{"formula": "HfAuN (010) surface", "sg": "Pmmn, no. 59", "case": "10.1 Å thick", "xc": "DFT-r2SCAN", "surface formation energy [J m⁻²]": 1.55}
{"formula": "Mg2ScZn (100) surface", "sg": "I4/mmm, no. 139", "case": "11.3 Å thick", "xc": "DFT (LDA)", "remark": "doubtful: it includes the strain energy of another functional's geometry", "surface formation energy [J m⁻²]": 1.21}
{"formula": "BaCaZn", "sg": "P4/nmm", "case": "(110) surface, 8.1 Å film", "xc": "HSE12s", "remark": "doubtful: it includes the strain energy of another functional's geometry", "surface formation energy [J m⁻²]": 0.42}
{"formula": "Nb8Ge (010) surface", "sg": "Fmmm, no. 69", "case": "9.7 Å thick", "xc": "DFT-HSE06", "remark": "doubtful: it includes the strain energy of another functional's geometry", "surface formation energy [J m⁻²]": 2.80}
{"formula": "VPdS2 (11-20) surface", "sg": "P-6m2, no. 187", "case": "7.7 Å thick", "xc": "PET-OMAD-S (machine-learned potential)", "surface formation energy [J m⁻²]": 1.23}
{"formula": "Ga2AlAsSe3 (010) surface", "sg": "Cm, no. 8", "case": "7.7 Å thick", "xc": "WC", "remark": "doubtful: it includes the strain energy of another functional's geometry", "surface formation energy [J m⁻²]": 0.40}
{"formula": "TlIn4I5 (100) surface", "sg": "Immm, no. 71", "case": "4.8 Å thick", "xc": "DFT-HSE06", "surface formation energy [J m⁻²]": 0.07}
{"formula": "La2CrGa6 (110) surface", "sg": "Fm-3m, no. 225", "case": "12.6 Å thick", "xc": "DFT-PBEsol", "remark": "not the ground state", "surface formation energy [J m⁻²]": 1.35}
{"formula": "MgHfBi (100) surface", "sg": "P4/nmm, no. 129", "case": "6.5 Å thick", "xc": "DFT-r2SCAN", "surface formation energy [J m⁻²]": 1.14}
{"formula": "FePd3", "sg": "R-3m", "case": "(11-20) surface, 8.2 Å film", "xc": "DFT (LDA)", "remark": "doubtful: it includes the strain energy of another functional's geometry", "surface formation energy [J m⁻²]": 2.33}
{"formula": "ScCu3Ga2 (10-10) surface", "sg": "P6_3/mmc, no. 194", "case": "3.6 Å thick", "xc": "SOGGA", "remark": "doubtful: it includes the strain energy of another functional's geometry", "surface formation energy [J m⁻²]": 1.68}
{"formula": "Mg2RhSi", "sg": "P63/mmc", "case": "(11-20) surface, 10.4 Å film", "xc": "DFT-HSE06", "remark": "doubtful: it includes the strain energy of another functional's geometry", "surface formation energy [J m⁻²]": 1.42}
{"formula": "Ti2CrRh", "sg": "P4/mmm", "case": "(110) surface, 8.5 Å film", "xc": "DFT (LDA)", "remark": "doubtful", "surface formation energy [J m⁻²]": 2.81}
{"formula": "BaCaGa (101) surface", "sg": "P4/nmm, no. 129", "case": "17.2 Å thick", "xc": "DFT-PBEsol", "surface formation energy [J m⁻²]": 0.53}
{"formula": "HfZr2SiC4", "sg": "P3m1", "case": "(11-20) surface, 5.2 Å film", "xc": "vdW-DF2", "remark": "doubtful: it includes the strain energy of another functional's geometry", "surface formation energy [J m⁻²]": 1.54}
{"formula": "PtNi4Cu4 (100) surface", "sg": "I4/mmm, no. 139", "case": "15.2 Å thick", "xc": "DFT-HSE06", "remark": "doubtful: it includes the strain energy of another functional's geometry", "surface formation energy [J m⁻²]": -0.09}
{"formula": "Ca2ZrO4", "sg": "Pbam", "case": "(100) surface, 11.4 Å film", "xc": "SevenNet-l3i5 (machine-learned potential)", "surface formation energy [J m⁻²]": 1.19}
{"formula": "Li2GeF6", "sg": "P42/mnm", "case": "(001) surface, 8.8 Å film", "xc": "DFT-PBEsol", "surface formation energy [J m⁻²]": 0.29}
{"formula": "ZrCoCu2", "sg": "I4/mmm", "case": "(100) surface, 5.4 Å film", "xc": "PET-OMat-S (machine-learned potential)", "surface formation energy [J m⁻²]": 2.05}
{"formula": "InAu2Sb (100) surface", "sg": "Pmmn, no. 59", "case": "6.5 Å thick", "xc": "DFT-PBEsol", "surface formation energy [J m⁻²]": 0.76}
{"formula": "ordered In0.5Ga0.5Sb (110) surface", "sg": "I-42d, no. 122", "case": "8.9 Å thick", "xc": "MS-PBEl", "remark": "doubtful: it includes the strain energy of another functional's geometry", "surface formation energy [J m⁻²]": 0.42}
{"formula": "CoPd2Al3 (110) surface", "sg": "P4/mmm, no. 123", "case": "8.2 Å thick", "xc": "DFT-r2SCAN", "remark": "doubtful: it includes the strain energy of another functional's geometry", "surface formation energy [J m⁻²]": 1.61}
{"formula": "V3Ni2 (110) surface", "sg": "I4/mmm, no. 139", "case": "3.5 Å thick", "xc": "MACE-MPA-0 (machine-learned potential)", "surface formation energy [J m⁻²]": 2.38}
{"formula": "SrScIn (100) surface", "sg": "P4/nmm, no. 129", "case": "7.4 Å thick", "xc": "DFT-r2SCAN", "surface formation energy [J m⁻²]": 0.95}
{"formula": "In2TeMoO8 (010) surface", "sg": "Cmmm, no. 65", "case": "6.9 Å thick", "xc": "r2SCAN+D3(BJ)-ATM", "surface formation energy [J m⁻²]": 0.45}
{"formula": "Rh2NiZn3", "sg": "P-3m1", "case": "(10-10) surface, 7.2 Å film", "xc": "DFT-r2SCAN", "surface formation energy [J m⁻²]": 2.06}
{"formula": "YbPb3 (111) surface", "sg": "Pm-3m, no. 221", "case": "8.3 Å thick", "xc": "DFT-PBEsol", "surface formation energy [J m⁻²]": 0.57}
{"formula": "Ca2HfIr3 (10-10) surface", "sg": "P6_3/mmc, no. 194", "case": "9.8 Å thick", "xc": "DFT-r2SCAN", "surface formation energy [J m⁻²]": 1.45}
{"formula": "NpPt (010) surface", "sg": "Cmcm, no. 63", "case": "5.1 Å thick", "xc": "PBEsol+SOC", "remark": "doubtful: differences from other cells or methods may come from unequal k-meshes, smearings or other settings", "surface formation energy [J m⁻²]": 1.29}
{"formula": "AgMnSe2 (11-20) surface", "sg": "R3m, no. 160", "case": "7.3 Å thick", "xc": "DFT-r2SCAN", "remark": "not the ground state", "surface formation energy [J m⁻²]": 0.37}
{"formula": "LaAu2 (110) surface", "sg": "Imma, no. 74", "case": "9.8 Å thick", "xc": "DFT-HSE06", "remark": "doubtful: it includes the strain energy of another functional's geometry", "surface formation energy [J m⁻²]": 0.95}
{"formula": "IrPTe (001) surface", "sg": "P2_1/c, no. 14", "case": "9.1 Å thick", "xc": "SevenNet-l3i5 (machine-learned potential)", "surface formation energy [J m⁻²]": 0.62}